Computed values

ordered CsLi$_{2}$As$_{0.5}$Sb$_{0.5}$ [Pmm2] was studied in r²SCAN, where its volume equals 29 Å^3/atom.